HSE06 run on gallium nitride, B-Zn pair (B_Ga–Zn_Ga), charge 0, spin 1/2, about C1 symmetry, nucleus: Ga with 4 N at 1.89 to 1.95 Å, 1.94 Å from the atom with the most spin finished: nuclear quadrupole coupling constant (NQCC) of gallium-69 = -19.3 MHz, η_EFG = 0.84, N↑ − N↓ in the atom's Voronoi cell = -0.005 electrons, l = 0 projected spin population in the atom's PAW sphere = -0.005 electrons, spin-up minus spin-down p occupation in the atom's PAW sphere = -0.011 electrons, d contribution to the site's PAW-sphere spin magnetisation = 0.009 electrons
DD-PBE0 on HSE06 geometries run on β-gallium(III) oxide in C2/m, #12, Sr replacing Ga, charge +2, spin 3/2, on the Ga site with 6 O at a mean 2.00 Å, about Cs symmetry, nucleus: Ga with 4 O at 1.81 to 1.88 Å, 1.88 Å from the atom with the most spin, mean of 2 alike (remark: a lower, rearranged state exists; a state with opposed spins is lower; the ground state is unsure) finished: nuclear quadrupole coupling constant (NQCC) of gallium-69 = 23.0 MHz, N↑ − N↓ in the atom's Voronoi cell = -0.004 electrons